Task: estimate the transition-state theory on optB88-vdW//r2SCAN+rVV10 result for the reaction Ru(tmm)(CO)3 → Ru(CO)3* + tmm* (Ru(tmm)(CO)3 = tricarbonyl(trimethylenemethane)ruthenium) at a full inhibitor layer of aniline (bound by aniline → C6H6N* + ½ H2; 5.4 per nm²), less one molecule per cell, on clean Cu(111) (1.48 nm² slab cell, gas phase at 10 Pa) (remark: not checked against measurements; the product can fall back, so it assumes a further step that takes 1 s; the top may be a constrained point on the way into the layer; with estimated vibrations).
Answer: log₁₀ of the net reaction rate per surface site (s⁻¹) at 150 °C, side reactions ignored -31.8, log₁₀ of the net reaction rate per surface site (s⁻¹) at 250 °C, side reactions ignored -28.3 and log₁₀ of the net reaction rate per surface site (s⁻¹) at 350 °C, side reactions ignored -25.8